Task: estimate the HSE06 result for SnIn2Hf in I-4m2.
Answer: lowest zone-center optical phonon frequency (negative if imaginary) 70.14 cm-1

Task: estimate the PBEsol result for Ge5C in P2_1 (uniaxial [010] strain of +1.5%).
Answer: lowest zone-center optical phonon frequency (negative if imaginary) 40.72 cm-1

Q: What does PET-MAD-S 1.6 (machine-learned potential) give for LaAuSn in P63mc?
A: The lowest zone-center optical phonon frequency (negative if imaginary) is 43.95 cm-1.

Q: What does HISS give for FeNb5 in Cmmm?
A: The lowest zone-center optical phonon frequency (negative if imaginary) is 157.5 cm-1.

Q: What does SevenNet-0 (machine-learned potential) give for AgHI2 in I4/mcm?
A: The lowest zone-center optical phonon frequency (negative if imaginary) is -1460 cm-1.

Q: What does r²SCAN give for InPdRhY in F-43m?
A: The lowest zone-center optical phonon frequency (negative if imaginary) is 97.83 cm-1.

Q: What does PET-OMat-S (machine-learned potential) give for Sn2GaAg in P4/mmm?
A: The lowest zone-center optical phonon frequency (negative if imaginary) is 35.96 cm-1.

Q: What does rVV10 give for SnTiNb2S8 in P-1?
A: The lowest zone-center optical phonon frequency (negative if imaginary) is -65.80 cm-1.

Q: What does r²SCAN give for InCo2Ta in Fm-3m (in the unit cell of TaRu2In)?
A: The lowest zone-center optical phonon frequency (negative if imaginary) is 123.2 cm-1.

Task: estimate the PBEsol result for Ni3PdSi4 in Amm2.
Answer: lowest zone-center optical phonon frequency (negative if imaginary) 122.6 cm-1, EPC constant λ 0.254 and electronic MFP λe (T = 300 K) 12.40 nm

Task: estimate the PBEsol result for Cd2ZnTe3 in P3m1 (-0.5% biaxial strain in the (0001) plane).
Answer: lowest zone-center optical phonon frequency (negative if imaginary) 26.65 cm-1

Q: What does BEEF-vdW give for B11 TiAg in P4/nmm?
A: The lowest zone-center optical phonon frequency (negative if imaginary) is 86.85 cm-1.

Task: estimate the rVV10 result for Ta4Se3S5 in Cm.
Answer: lowest zone-center optical phonon frequency (negative if imaginary) 77.19 cm-1

Task: estimate the HSE06 result for Co3Si in Pm-3m (+1.5% biaxial strain in the (111) plane).
Answer: lowest zone-center optical phonon frequency (negative if imaginary) 173.9 cm-1

Q: What does EAM (force field) give for 4H-Ag in P6_3/mmc (uniaxial [11-20] strain of +1.2%)?
A: The lowest zone-center optical phonon frequency (negative if imaginary) is 54.28 cm-1.

Q: What does PET-MAD-S 1.6 (machine-learned potential) give for Cs4SeTe in P4/mmm?
A: The lowest zone-center optical phonon frequency (negative if imaginary) is 30.85 cm-1.